Formula	System	Functional	Remark	Indium 3d core-level binding energy minus its mean value in the film without defects [eV]
amorphous InGaZnO4 (cooled at 270 K/ps)	In atom (with a share of the trapped electrons; neighbours O at 2.14, 2.20, 2.23 and 2.23 Å; nearest metal Zn at 2.58 Å; 1.97 Å from the defect) at an O vacancy holding one H (charge -1; as H on metal; the missing O was bonded to 1 In, 1 Ga and 1 Zn; nearest metals Zn at 1.6 Å, In at 2.0 Å, Ga at 2.5 Å, Zn at 3.1 Å and Zn at 3.5 Å)	r2SCAN ΔSCF	not checked against measurements; a learned potential made the glass; it may ionize in a larger cell; metals trap two of the electrons, and in HSE06 such forms are almost never as stable as charge +1; includes a lasting rearrangement of the glass; without the cell's charged background, about 0.2 eV higher per unit of positive charge	-0.72